Simulation summary

1. Ag$_9$Cu intermetallic (P4/m, no. 83), (101)-oriented surface, t$_{film}$ = 6.8 Å: HSE12 calculated band gap 0.00 eV